Within r²SCAN with half a core hole, an O atom (of a hydroxyl; neighbours Ga at 1.93 Å (which has 4 O), Zn at 2.18 Å (4 O); H at 0.975 Å; 0.98 Å from the defect) at interstitial H (charge +1; as a hydroxyl; nearest metals Ga at 2.4 Å, Zn at 2.5 Å, Zn at 2.7 Å, Zn at 2.7 Å and Zn at 3.2 Å) in low-density amorphous structure of InGaZnO4 at 4.75 grams per cubic centimetre (1 eV broadening, energy scale calibrated to ZnO's measured peak) (remark: such values missed their lab check; a learned potential made the glass) is found to have a rising-edge energy at 0.25 Mb in the O K-edge absorption spectrum of 533.81 eV, a center of gravity of the O K-edge absorption from 528 to 548 eV of 539.71 eV, an oxygen K-edge absorption peak energy (1st of 2 peaks) of 535.7 eV and an absorption peak position E_peak at the O K edge (peak 2 of 2) of 538.9 eV.